First-principles data

Crystal, Space group, Method, DOS(EF) [per eV per atom]
BaSb4Sn3, "Pnma, no. 62", r²SCAN+rVV10, 0.029
CoNiRhPt, I-4m2, r²SCAN, 0.69
Al3Ni2Y, "P6/mmm, no. 191", r²SCAN, 0.47
Au7SbSr2, "P-4m2, no. 115", r²SCAN, 0.28
Ag2AlGa, "R3m, no. 160", r²SCAN, 0.29
Sr2PtCu3Ga4, P-4m2, r²SCAN, 0.45
Ge4PdRh3Y2, "P-4m2, no. 115", r²SCAN, 0.47
CaN5Zr4, "Immm, no. 71", r²SCAN, 0.26
PtSb2Ti5, "I4/mcm, no. 140", r²SCAN, 0.77
Sc4Rh5Zn, P4/mmm, r²SCAN, 0.25
BaRhAl2, Pnma, r²SCAN, 0.65
Co5Ir, "C2/m, no. 12", r²SCAN, 0.72
C4La2Ni, "Ibam, no. 72", r²SCAN, 0.26
Cs3Ag2MnCl8, P-3m1, r²SCAN+U+rVV10, 0.16
BaPt2Sn2, "P21/m, no. 11", r²SCAN, 0.43
K5Pb2S5, "C2/m, no. 12", r²SCAN+rVV10, 0.19
GaPd4Y5, "P4/mmm, no. 123", r²SCAN, 0.54
CaAg5In7, Imm2, r²SCAN, 0.29
CoScSi2, "Pnma, no. 62", r²SCAN, 0.20
Au2Cu3Ga2, "C2/m, no. 12", r²SCAN, 0.26
AgBr4Te, "Cccm, no. 66", r²SCAN+rVV10, 0.15
CaGaGeZn2, "Imm2, no. 44", r²SCAN, 0.18
Ag5Au5Zn2, "C2/m, no. 12", r²SCAN, 0.26
Ag2AlLa3, "P4/mmm, no. 123", r²SCAN, 0.86